Crystal, Case, Theory, Remark, Result
"near-interfacial V_O defect with one H atom added, a-HfO2 on a-SiO2, model #2", 0.3 Å into the amorphous HfO2 from interface 1, HISS, one site in one model; a lower structure may be missing; the passivant doesn't stay bonded at the defect; an unsure charge correction; not checked against measurements, "energy released on binding a free H atom, with the Fermi level at the valence-band maximum of amorphous HfO2 5.66 eV; H binding energy with E_F at midgap of a-HfO2 (free-atom reference, positive = bound) 2.48 eV"
hydroxyl-covered monoclinic HfO2(-111) with OH densities of 2.3 nm⁻² (terminal) and 2.3 nm⁻² (bridging), "C atom (in CH3Cl2Si; bonded to 3 H and Si) of reacted SiMeCl3 (split into CH3Cl2Si (on Hf and O) and Cl (on Hf)), coverage 0.76 per nm²", r2SCAN+rVV10, other products may be lower, bond length d(C-H) 1.09 Å; bond length d(C-Si) 1.83 Å; vertical position with respect to the top non-H surface atom prior to adsorption 2.8 Å
bare rutile GeO2(110), "ordered monolayer of the thiol C6H6S (R-SH → RS* + H*, R = phenyl, H* on a surface anion), 4.2 molecules per nm², 3 per cell", r2SCAN+rVV10 on rev-vdW-DF2 geometries, "this kind of calculation missed its lab check; sensitive to the slab's thickness; such changes were mostly too negative; not every molecule is bonded to the surface; protons moved, so the layer isn't quite the equation's product", "ΔWF upon coating (vacuum-level offset, band bending not included) -1.47 eV"
O interstitial near the HfO2–Ge(001) interface, "0.5 Å into the Ge from interface 1, the upper (001) face of Ge against HfO2, bonded to 2 Ge at charge +2, bonded to 1 Ge + 1 Hf at charge -2, Fermi level at the VBM of Ge, against O2 molecules", HSE, one site in one model; includes a wider rearrangement of the stack; not converged with the cell's size; not checked against measurements, defect formation energy in charge state +1 -3.02 eV; defect formation energy in charge state 0 -3.05 eV